Calculated properties

According to r2SCAN, monoclinic YCI [C2/m, monoclinic] (structure optimized with r2SCAN, axes chosen so that c > a > b) (remark: without dispersion, so weakly bound layers or chains may lie too far apart) has a resistivity-mean free path product ρλ in the constant-λ approximation (from the orientationally averaged conductivity) of 36.4 ×10⁻¹⁶ Ω m².
At the PBEsol level, Au2TiAl [Fm-3m] (remark: not checked against measurements; the lattice has imaginary phonons at 295 K in one or more functionals) shows a ρ₀λ figure of merit in the constant-mean-free-path approximation of 12.1 ×10⁻¹⁶ Ω m².
According to HSE06, hexagonal OsScGe [P-62m, hexagonal] (after r2SCAN structural relaxation) has a ρλ along the a axis at constant λ of 494 ×10⁻¹⁶ Ω m², a ρ₀λ product along c (constant mean free path approximation) of 13.9 ×10⁻¹⁶ Ω m² and a resistivity-mean free path product ρλ in the constant-λ approximation (from the orientationally averaged conductivity) of 39.6 ×10⁻¹⁶ Ω m².
According to r2SCAN with spin–orbit coupling, orthorhombic Ni2SrP4 [Fddd, orthorhombic] (structure optimized with r2SCAN, axes chosen so that c > b > a) has a ρλ along the a axis at constant λ of 28.2 ×10⁻¹⁶ Ω m², a ρ₀λ product along b (constant mean free path approximation) of 17.9 ×10⁻¹⁶ Ω m², a ρ₀λ product along c (constant mean free path approximation) of 33.0 ×10⁻¹⁶ Ω m² and a resistivity-mean free path product ρλ in the constant-λ approximation (from the orientationally averaged conductivity) of 24.7 ×10⁻¹⁶ Ω m².
According to LAK, orthorhombic IrTaTe4 [Pmn21, orthorhombic] (structure optimized with r2SCAN, axes chosen so that c > b > a) (remark: without dispersion, so weakly bound layers or chains may lie too far apart; its Fermi surface is small, so slight doping could change this greatly) has a ρλ along the a axis at constant λ of 81.8 ×10⁻¹⁶ Ω m², a ρ₀λ product along b (constant mean free path approximation) of 2100 ×10⁻¹⁶ Ω m², a ρ₀λ product along c (constant mean free path approximation) of 1600 ×10⁻¹⁶ Ω m² and a resistivity-mean free path product ρλ in the constant-λ approximation (from the orientationally averaged conductivity) of 225 ×10⁻¹⁶ Ω m².
According to PBEsol, cubic La3Se4 [I-43d, cubic] (after r2SCAN structural relaxation) (remark: without dispersion, so weakly bound layers or chains may lie too far apart) has a ρ₀λ figure of merit in the constant-mean-free-path approximation of 26.1 ×10⁻¹⁶ Ω m².
According to RPBE, fluorite-type PtGa2 [Fm-3m] (remark: not checked against measurements) has a ρ₀λ figure of merit in the constant-mean-free-path approximation of 8.35 ×10⁻¹⁶ Ω m².
According to LAK, Heusler GaTaNi2 (after r2SCAN structural relaxation) (remark: the lattice has imaginary phonons at 295 K in one or more functionals) has a ρ₀λ figure of merit in the constant-mean-free-path approximation of 12.5 ×10⁻¹⁶ Ω m².
At the r2SCAN level, orthorhombic Ag2La [Imma, orthorhombic] (structure optimized with r2SCAN, axes chosen so that c > b > a) shows a ρλ along the a axis at constant λ of 12.9 ×10⁻¹⁶ Ω m², a ρ₀λ product along b (constant mean free path approximation) of 17.8 ×10⁻¹⁶ Ω m², a ρ₀λ product along c (constant mean free path approximation) of 15.1 ×10⁻¹⁶ Ω m² and a resistivity-mean free path product ρλ in the constant-λ approximation (from the orientationally averaged conductivity) of 15.0 ×10⁻¹⁶ Ω m².
At the LAK level, MgZn2-type BaNa2 (after r2SCAN structural relaxation) (remark: a lower, magnetic state may exist) shows a ρλ along the a axis at constant λ of 32.1 ×10⁻¹⁶ Ω m², a ρ₀λ product along c (constant mean free path approximation) of 58.3 ×10⁻¹⁶ Ω m² and a resistivity-mean free path product ρλ in the constant-λ approximation (from the orientationally averaged conductivity) of 37.8 ×10⁻¹⁶ Ω m².
At the HSE06 level, half-Heusler PtMgSb (after r2SCAN structural relaxation) shows a ρ₀λ figure of merit in the constant-mean-free-path approximation of 11.5 ×10⁻¹⁶ Ω m².
At the r2SCAN level, HfCo3B2 [P6/mmm] (r2SCAN structure) (remark: the lattice has imaginary phonons at 295 K in one or more functionals) shows a ρλ along the a axis at constant λ of 23.4 ×10⁻¹⁶ Ω m², a ρ₀λ product along c (constant mean free path approximation) of 6.00 ×10⁻¹⁶ Ω m² and a resistivity-mean free path product ρλ in the constant-λ approximation (from the orientationally averaged conductivity) of 11.9 ×10⁻¹⁶ Ω m².